First-principles data

Ca3SnI8 in P3m1, #156 by rev-vdW-DF2 → CBM effective mass 0.41 m0
CsCl-type NaCl by DFT (PBE) → CBM effective mass 0.37 m0
antifluorite Li2Te by DFT (PBE) → CBM effective mass 0.36 m0
MoSeTe, two-dimensional structure by r2SCAN+rVV10 (remark: doubtful) → CBM effective mass 0.63 m0